Simulation summary

| compound | symmetry | theory | result |
|---|---|---|---|
| MgFeAl6Si2O12(BO3)2 | Pmc21, #26 | r²SCAN+U | V/N 11.0 Å^3/atom |
| RaGe7N10 | Pc | r2SCAN | r2SCAN-calculated ε_inf 4.75 |
| Ge3Sb4O12 | I-43d, #220 | HSE06 | calculated E_gap 4.80 eV |
| PuPtP | P63/mmc, #194 | r2SCAN | volumetric mass density 13.16 g/cc; energy relative to the most stable decomposition products -111 meV atom⁻¹; crystal binding energy relative to isolated atoms 5.43 eV per atom; DOS at E_F 0.22 per eV per atom |